DFT results

Crystal  Symmetry  Method  Sizes of spin moments (with spin-orbit coupling, Np) [μB]  Net spin moment (with spin-orbit coupling) [μB per formula unit]
F8K3Np  #139  DFT-r2SCAN  1.68  1.89